{"compound": "Sc3S4", "space_group": "No. 12", "method": "r2SCAN", "percent a-axis strain at 1% volumetric strain": 0.38, "percentage b-axis strain at 1% volumetric strain": 0.27, "percent expansion of the c axis for 1% volume expansion": 0.38}